DFT results

With HSE, we obtain for Ca3S7Sn2 [Pbam] a computed minimum direct energy gap of 1.59 eV, a computed band gap including spin-orbit coupling of 1.44 eV and a computed smallest same-k valence-to-conduction gap with SOC of 1.59 eV.

Calculations on Cs2S4Zn3 [Ibam] with HSE yield a computed minimum direct energy gap of 4.09 eV and a computed band gap including spin-orbit coupling of 4.06 eV.

With r2SCAN+U, we obtain for BaFeLaO4 [Pnma] a computed minimum direct energy gap of 2.59 eV.

Calculations on C15H8Cl2Fe2O7 [P-1] with r2SCAN+rVV10 yield a computed minimum direct energy gap of 2.66 eV.

Calculations on Cs3RbRh2O6 [C2/m] with HSE yield a computed minimum direct energy gap of 2.04 eV.

Calculations on cobalt monoselenide [P-3m1] with HSE yield a computed minimum direct energy gap of 1.99 eV.

Calculations on Mg5NiO6 [C2/m] with GW (G0W0 from r2SCAN) yield a computed minimum direct energy gap of 6.04 eV, a computed band gap including spin-orbit coupling of 6.00 eV, a renormalisation factor Z at the valence-band maximum of 0.72 and a quasiparticle renormalization factor Z at the CBM of 0.70.

With r2SCAN+rVV10, we obtain for C12H10N2O3 [P-1] a computed minimum direct energy gap of 2.24 eV.

With HSE, we obtain for Ca2Se4Sn [Cmmm] a computed minimum direct energy gap of 1.19 eV, a computed band gap including spin-orbit coupling of 1.10 eV and a computed smallest same-k valence-to-conduction gap with SOC of 1.10 eV.

Calculations on Br10Cs4Sr3 [I4/mmm] with HSE yield a computed minimum direct energy gap of 5.59 eV and a computed band gap including spin-orbit coupling of 5.35 eV.

Calculations on AsK2S3 [C2/m] with r2SCAN+rVV10 yield a computed minimum direct energy gap of 2.44 eV.

With r²SCAN, we obtain for Pd2S3Sr [P4_12_12] a computed minimum direct energy gap of 1.33 eV.

Calculations on C18H16N2O2S2 [P-1] with r2SCAN+rVV10 yield a computed minimum direct energy gap of 3.05 eV.

With GW (G0W0 from r2SCAN), we obtain for O7Sn2Sr3 [Cmcm] a computed minimum direct energy gap of 4.86 eV, a renormalisation factor Z at the valence-band maximum of 0.77, a quasiparticle renormalization factor Z at the CBM of 0.83, a computed band gap including spin-orbit coupling of 4.70 eV and a computed smallest same-k valence-to-conduction gap with SOC of 4.86 eV.

Calculations on N2S3Y4 [C2/m] with HSE yield a computed minimum direct energy gap of 2.39 eV and a computed band gap including spin-orbit coupling of 2.34 eV.

With r²SCAN, we obtain for O5PuRb4 [I4] a computed minimum direct energy gap of 1.29 eV and a computed band gap including spin-orbit coupling of 1.21 eV.